formula  symmetry  system  theory  result
orthorhombic ordered NiGe₀.₅Si₀.₅  Pmc2₁  -1.5% (100) biaxial strain  GGA-PBE  maximum distance from Si to its first-shell neighbors 2.789 Å; ε⊥ (normal to the (100) plane) 1.781 %
monoclinic GePdPt₇Si₇  Pm  uniaxial strain ε = +0.75% along [001]  r2SCAN meta-GGA  maximum distance from Si to its first-shell neighbors 2.903 Å; average transverse strain -0.253 %
orthorhombic GeSiTaZr  Pmm2  -  GGA-PBE  maximum distance from Si to its first-shell neighbors 3.280 Å
PtNi2GeSi2  Pmm2  at 8 GPa  GGA-PBEsol  maximum distance from Si to its first-shell neighbors 2.747 Å; relative change in volume ΔV/V0 -4.142 %
monoclinic ordered NiSi₀.₂₅Ge₀.₇₅  Pm  -1.6% (100) biaxial strain  r2SCAN meta-GGA  maximum distance from Si to its first-shell neighbors 2.405 Å; ε⊥ (normal to the (100) plane) 1.513 %
monoclinic Al₂GeO₇Si  Cm  -2.25% (001) biaxial strain  GGA-PBEsol  maximum distance from Si to its first-shell neighbors 1.689 Å; ε⊥ (normal to the (001) plane) 1.794 %
monoclinic ordered NiGe₀.₂₅Si₀.₇₅  Pm  at 4 GPa  GGA-PBE  maximum distance from Si to its first-shell neighbors 2.714 Å; relative change in volume ΔV/V0 -2.392 %
orthorhombic ordered PdGe₀.₅Si₀.₅  Pmn2₁  -1% (100) biaxial strain  GGA-PBEsol  maximum distance from Si to its first-shell neighbors 2.864 Å; ε⊥ (normal to the (100) plane) 1.674 %
orthorhombic GeSi₃TaTi₃  Pmm2  -1.2% (001) biaxial strain  GGA-PBEsol  maximum distance from Si to its first-shell neighbors 2.954 Å; ε⊥ (normal to the (001) plane) 1.272 %
monoclinic Ge₂Ni₃PdSi₂  Pm  -1.5% (001) biaxial strain  GGA-PBEsol  maximum distance from Si to its first-shell neighbors 2.691 Å; ε⊥ (normal to the (001) plane) 1.549 %
monoclinic ordered Si₀.₅Ge₀.₅  Cm  uniaxial strain ε = -1.5% along [100]  DFT-LDA  maximum distance from Si to its first-shell neighbors 2.388 Å; average transverse strain 0.357 %
orthorhombic CoNi₄Si₁₀  Immm  +2.4% (001) biaxial strain  GGA-PBEsol  maximum distance from Si to its first-shell neighbors 2.368 Å; ε⊥ (normal to the (001) plane) -1.882 %
orthorhombic ordered Ge₀.₅Si₀.₅O₂  Cmmm  +1.6% (001) biaxial strain  GGA-PBEsol  maximum distance from Si to its first-shell neighbors 1.836 Å; ε⊥ (normal to the (001) plane) -0.863 %
PdNiGeSi  Pmc21  +1.2% uniaxial strain along [100]  DFT-LDA  maximum distance from Si to its first-shell neighbors 2.431 Å; average transverse strain -0.449 %
B27 titanium monosilicide  -  at 6 GPa  GGA-PBE  maximum distance from Si to its first-shell neighbors 2.731 Å; relative change in volume ΔV/V0 -3.757 %
open-framework silicon (Si24)  -  -3% (100) biaxial strain  GGA-PBEsol  maximum distance from Si to its first-shell neighbors 2.359 Å; ε⊥ (normal to the (100) plane) 1.870 %